[DD-PBE0 on HSE06 geometries] elemental silicon, complex formed by a substitutional Ge dopant and a vacancy, charge -1, spin 3/2, about C3v symmetry, nucleus: Si with 3 Si at 2.35 to 2.37 Å and 1 Ge at 2.44 Å, 4.37 Å from the atom with the most spin, mean of 3 alike (remark: the ground state is unsure; the isotropic part lacks core polarization): Fermi-contact hyperfine coupling a for silicon-29 = -11.9 MHz, ²⁹Si anisotropic hyperfine parameter b (with A∥ = a + 2b) = -2.37 MHz